First-principles data

At the DFT (r2SCAN) level, OsCe3 (space group #62) shows a principal EFG component Vzz at the Os site of 32.8 ×10²¹ V/m², an osmium electric field gradient (EFG) asymmetry parameter of 0.10, an Os NQCC (absolute value) of 682 MHz and a highest ν_NQR(Os) of 341 MHz.
According to GW (G0W0 from r²SCAN), double perovskite MgLa2GeO6 has a calculated Eg of 6.60 eV.
According to r²SCAN + spin-orbit coupling, n-type carriers in LaAs2P3 (space group #11) (remark: The undoped crystal's own electrons and holes change the coefficient by 10 μV/K or more up to 10²⁰ per cm³ at 300 K, up to 10²⁰ at 600 K and up to 10²⁰ at 900 K, and the second set's often at heavier doping and lower temperature too. Those values, of which some even have their sign reversed, hang on the overlap, and on giving electrons and holes the same relaxation time. r2SCAN can close a real gap. HSE06 gives these bands a gap of 0.09 eV) has a S at carrier concentration 1e+18 cm⁻³ and T = 900 K of -7 μV/K and a S at carrier concentration 1e+19 cm⁻³ and T = 900 K of -11 μV/K.
According to r²SCAN + spin-orbit coupling, Rb2AgAsS4 (space group P-1) has an intrinsic carrier concentration at 900 K of 2.3e+15 per cm³.
According to DFT (r2SCAN), Sc12Co6Si (space group Im-3) has a mean spins by Hirshfeld partitioning (Co) of 0.63 μB.
According to r²SCAN + spin-orbit coupling, BiMgBa2Sb (space group #36) (remark: The undoped crystal's own electrons and holes change the coefficient by 10 μV/K or more up to 10¹⁸ per cm³ at 900 K, and the second set's often at heavier doping and lower temperature too. Those values hang on the gap, and on giving electrons and holes the same relaxation time. r2SCAN usually makes a gap too narrow. HSE06 gives these bands a gap of 0.82 eV) has an intrinsic carrier concentration at 300 K of 8.4e+12 per cm³.
At the r²SCAN+rVV10 level, Al3AgAs2Te2 (space group #115) shows a √⟨u_c²⟩ of Te at 298 K of 0.112 angstrom and a u_rms of Te perpendicular to c at 298 K of 0.127 angstrom.
At the r²SCAN with HSE06 band edges level, an Ag interstitial in BiAgF4 (space group #123) (defect formation energy minimized over growth conditions) (remark: further charges may be stable) shows an energy of formation for net charge +1 with the electron chemical potential at the VBM of -0.87 eV.
According to r²SCAN with hybrid band edges, amorphous Ba0.6Ca0.4O1 on GaN (remark: a learned potential made the glass; this method missed its lab check) has a ΔEv (barrier for holes) of -0.453 eV.
According to r²SCAN with HSE06 band edges, C on O's site in MgSeO4 (space group Cmcm) (site 8g at 0.25 0.47 0.25) has a (+1/0) charge transition level below the CBM of 0.27 eV.
According to DFT (r2SCAN), AuCu6Pt5 (space group #65) has a principal EFG component Vzz at the Au site of 11.9 ×10²¹ V/m², a gold electric field gradient (EFG) asymmetry parameter of 0.18, an Au NQCC (absolute value) of 158 MHz and a highest ν_NQR(Au) of 79.4 MHz.
According to DFT (r2SCAN), Zr3C (space group #166) has a Zr 4d partial density of states at the Fermi level per eV per Zr atom of 0.72 and a C 2p partial density of states at the Fermi level per eV per C atom of 0.080.
At the r²SCAN + spin-orbit coupling level, GaFeRh2 (space group #123) shows a MAE/V of -0.19 MJ/m³ and a magneto-crystalline anisotropy energy E_MCA of -0.062 meV per magnetic atom.
At the r²SCAN+U shifted to the HSE06 gap level, RbCeCr2O8 (space group C2/m) shows a calculated blueshift of the absorption onset from the bandgap of 0.00 eV, a photon energy hν at the 10 per micron onset of direct absorption of 1.87 eV, a direct contribution to the absorption coefficient at 589 nm of 12 per μm and a limiting efficiency of a 0.5-micrometre-thick solar cell based on the direct absorption spectrum of 19.6 %.
At the hybrid DFT (HSE06) level, a Ti interstitial in TiMg4N4 (space group #2) shows a (+4/+3) charge transition level above the VBM of 1.06 eV, a (+4/+3) charge transition level below the CBM of 1.73 eV, a (+3/+2) charge transition level above the VBM of 1.86 eV and a (+3/+2) charge transition level below the CBM of 0.92 eV.
According to r²SCAN + spin-orbit coupling, Fe2NiAuN (space group P4/mmm) has an orbital magnetic moment of iron with spins along [1 −1 0] of 0.019 μ_B and an iron orbital moment m_orb for S ∥ c of 0.032 μ_B.